## AgAlOSe (Pmm2)
LDA results
remark: doubtful: it includes the strain energy of another functional's geometry
formation energy per atom: -0.84 eV per atom

## Pt2Co2GeSi3 (Pm)
WC results
formation energy per atom: -0.58 eV per atom

## vanadium tantalum niobium oxide (VTa2NbO8) (Imm2)
PBEsol results
formation energy per atom: -2.66 eV per atom

## niobium molybdenum rhenium sulfide (NbMo2ReS8) (P-6m2)
LDA results
remark: doubtful: it includes the strain energy of another functional's geometry
formation energy per atom: -0.94 eV per atom

## In3NPSb (P3m1)
WC results
remark: doubtful: it includes the strain energy of another functional's geometry
formation energy per atom: 0.15 eV per atom

## NiCo3Si8 (Cmmm)
PBE results
formation energy per atom: -0.46 eV per atom

## magnesium zinc oxide (Mg4ZnO5) (C2/m)
PBEsol results
formation energy per atom: -2.58 eV per atom

## intermetallic CaZrBi2 (R-3m)
PBE results
formation energy per atom: -0.56 eV per atom